Simulation summary

TiMnGa4 (space group P4/mmm, no. 123); DFT (r2SCAN); shortest Mn–Ga bond length: 2.54 Å; shortest Ti–Ga bond length: 2.61 Å
Ca2Rh3Ga (space group R-3m, no. 166); DFT (r2SCAN); shortest Rh–Ga bond length: 2.57 Å; shortest Ca–Rh bond length: 2.96 Å
Li4TcO4 (space group P-1, no. 2); DFT (r2SCAN); shortest Li–O bond length: 1.88 Å; shortest Tc–O bond length: 1.99 Å
Mn2Bi3 (space group R-3c); DFT (r2SCAN); shortest Mn–Bi bond length: 2.80 Å